monoclinic tricalcium phosphate (Ca3(PO4)2) in P2_1/c, #14 was studied in DD-r2SCANH, where its offset of the lowest direct gap above the band gap computed with DD-r²SCANH equals 0.06 eV.
monoclinic Zn2Hg2Se3S in Pc, #7 was studied in DD-r2SCANH with spin-orbit coupling, where its offset of the lowest direct gap above the band gap computed with DD-r²SCANH equals 0.00 eV.
rhombohedral CuSbS3 in R-3, #148 was studied in DD-r2SCANH with spin-orbit coupling, where its offset of the lowest direct gap above the band gap computed with DD-r²SCANH equals 0.05 eV.
delafossite silver aluminate in R-3m, #166 was studied in DD-r2SCANH with spin-orbit coupling, where its offset of the lowest direct gap above the band gap computed with DD-r²SCANH equals 1.40 eV.
Within DD-r2SCANH with spin-orbit coupling, (CO2)(TeF6) in P2/m is found to have an offset of the lowest direct gap above the band gap computed with DD-r²SCANH of 0.13 eV.
DyAuS2 in R-3m was studied in DD-r2SCANH (remark: 4f levels left out), where its offset of the lowest direct gap above the band gap computed with DD-r²SCANH equals 0.76 eV.
Within DD-r2SCANH with spin-orbit coupling, rhombohedral BeZnSiO4 in R3, #146 is found to have an offset of the lowest direct gap above the band gap computed with DD-r²SCANH of 0.02 eV.
Within DD-r2SCANH with spin-orbit coupling, tetragonal InCd2CuSe4 in I-42m, #121 is found to have an offset of the lowest direct gap above the band gap computed with DD-r²SCANH of 0.00 eV.
trigonal MoNbInO7 in P-3, #147 was studied in DD-r2SCANH with spin-orbit coupling, where its offset of the lowest direct gap above the band gap computed with DD-r²SCANH equals 0.02 eV.
Within DD-r2SCANH with spin-orbit coupling, BiIrSe in P213 is found to have an offset of the lowest direct gap above the band gap computed with DD-r²SCANH of 0.44 eV.
monoclinic GaCdHgAgS4 in Pc, #7 was studied in DD-r2SCANH with spin-orbit coupling, where its offset of the lowest direct gap above the band gap computed with DD-r²SCANH equals 0.00 eV.
Within DD-r2SCANH with spin-orbit coupling, Li3Cu(C6H4O3N)4·4H2O in P1 is found to have an offset of the lowest direct gap above the band gap computed with DD-r²SCANH of 0.00 eV.
Within DD-r2SCANH, CsErS2 in P63/mmc (remark: 4f levels left out) is found to have an offset of the lowest direct gap above the band gap computed with DD-r²SCANH of 0.76 eV.
trigonal Cd5Mg7O12 in P-3m1, #164 was studied in DD-r2SCANH with spin-orbit coupling, where its offset of the lowest direct gap above the band gap computed with DD-r²SCANH equals 0.00 eV.
hexagonal MoHgTe2 in P6_3/mmc, #194 was studied in DD-r2SCANH with spin-orbit coupling, where its offset of the lowest direct gap above the band gap computed with DD-r²SCANH equals 0.08 eV.
Within DD-r2SCANH with spin-orbit coupling, ilmenite sodium antimonate in R-3, #148 is found to have an offset of the lowest direct gap above the band gap computed with DD-r²SCANH of 0.15 eV.